Computed values

r²SCAN+rVV10 predicts that Rb2Sm2ZrSe6 in C2/m has a conduction-band effective mass of 0.72 m0.
r²SCAN+rVV10 gives Ba3ScP3 in Pnma a rigidity modulus of 19.6 GPa, a modulus of elasticity of 50.2 GPa, a lateral contraction ratio ν of 0.28, a volumetric mass density of 4.14 g cm⁻³, a modulus of hydrostatic compression of 37.3 GPa and an AU of 0.25.
r²SCAN+rVV10 shifted to the HSE06 gap gives SrAgTeBr in R-3m a real part of the refractive index at 589 nm with the electric field perpendicular to c of 2.55 and a real part of the refractive index for E ∥ c at 589 nm of 2.47.
r2SCAN meta-GGA gives Ti(PO4)F in C2/c a Pugh ratio (K/G) of 1.32, a longitudinal sound velocity of 6.77 km s⁻¹, a S-wave velocity VS of 4.16 km s⁻¹, a mean sound velocity vm of 4.59 km s⁻¹, a Debye temperature θD of 597 K and a minimum lattice contribution to the thermal conductivity of 1.6 W/m·K.
r2SCAN meta-GGA predicts that SrAl4 in I4/mmm has an avg. Bader charge (Sr) of 1.34 e and an avg. Bader charge (Al) of -0.33 e.
r2SCAN meta-GGA predicts that Y2ScAl in Imm2 has an intensity reflection coefficient at 450 nm of 53 %, an intensity reflection coefficient at 550 nm of 54 %, an intensity reflection coefficient at 633 nm of 52 % and an intensity reflection coefficient at 650 nm of 53 %.
r2SCAN meta-GGA gives Ca2YAg2Al7 in R-3m an electric field gradient Vzz at Ag of -3.25 ×10²¹ V/m² and a η of the EFG at Ag of 0.00.
r2SCAN meta-GGA gives Sr4Ge5Si2 in P2/m a stiffness matrix element C11 of 86.8 GPa, a stiffness matrix element C12 of 24.7 GPa, a stiffness matrix element C13 of 30.5 GPa, a stiffness matrix element C22 of 99.7 GPa, a stiffness matrix element C23 of 24.6 GPa and a stiffness matrix element C33 of 92.4 GPa.